Computed values

## tetragonal MnPd$_{4}$CuGa$_{2}$ (P4/mmm)
DFT-LDA results
remark: doubtful: it includes the strain energy of another functional's geometry
formation energy: -0.41 eV/atom

## Fe6Ga2N (P4/mmm), +2.4% biaxial strain in the (001) plane, other dimensions held
SevenNet-l3i5 (machine-learned potential) results
energy relative to the unstrained cell: 18.64 meV/atom
mean in-plane stress, positive in tension: 10.60 GPa

## KHCO3 (P-1)
HSE results
theoretical smallest direct gap: 7.278 eV

## orthorhombic HgSiSbAs (I2$_{1}$2$_{1}$2$_{1}$)
PET-MAD-S 1.6 (machine-learned potential) results
formation energy: 0.05 eV/atom

## tetragonal Hf$_{2}$FeIn (P4/mmm)
WC results
remark: doubtful: it includes the strain energy of another functional's geometry
formation energy: -0.25 eV/atom

## tetragonal Mg$_{2}$NaAlTe$_{4}$ (I$\bar{4}$2m)
GGA-PBEsol results
density: 3.774 g/cm³
mean distance to the nearest neighbour: 2.711 Å
lattice constant a: 6.754 Å
lattice constant c: 11.75 Å
mean distance from the Na site to its 4 nearest neighbours: 3.023 Å

## cubic Kr (Fm$\bar{3}$m), (111)-plane biaxial strain: +1%
rVV10 results
volume: 42.8 Å³/atom

## orthorhombic Hg$_{6}$ZnCd$_{5}$Se$_{4}$Te$_{8}$ (Fmm2), sheared by +3.6% between the [100] and [010] axes
r²SCAN results
mean distance to the nearest neighbour: 2.732 Å
shortest distance from Hg to its first shell of neighbours: 2.708 Å
longest distance from Hg to its first shell of neighbours: 2.837 Å

## MnN2Se2 (P-3m1)
rev-vdW-DF2 results
lattice constant a: 3.421 Å
lattice constant c: 10.14 Å
density: 3.892 g/cm³
mean distance to the nearest neighbour: 1.917 Å

## orthorhombic MnZn$_{3}$Te$_{2}$Se$_{2}$ (Cmm2)
r²SCAN results
remark: not the ground state
magnetic moment: 0.62 μB/atom

## cubic IrSbTe (P2$_{1}$3), +2% biaxial (111) strain at constant perpendicular cell length
r2SCANh results
theoretical smallest direct gap: 1.754 eV

## hexagonal CrPtAl (P6$_{3}$/mmc)
PBEsol+DMFT results
remark: not the ground state
largest lasting moment of a d shell in the paramagnet: 3.971 μB
largest instantaneous moment of a d shell: 4.115 μB